Calculated properties

With rev-vdW-DF2//r²SCAN+rVV10, we obtain for the removal of one surface atom as SiI(g) on 4H-SiC(0001), with one H on each top Si atom, after replacing 3.1 H per nm² by I (0.98 nm² cell) (remark: not checked against measurements; an upper bound; on the hexagonally stacked one of this polytype's two terraces) an energy of removal at the most favourable site found, using surface ligands where any are needed of 9.11 eV.